Calculations on Na$_{2}$AgTl$_{3}$S$_{6}$ (space group C2/m) with DFT (r2SCAN) (remark: doubtful: the cell and its end members may not have kept one structure) yield an energy of mixing from AgTlS2 and NaTlS2 in the R-3m structure of 2.818 meV/atom.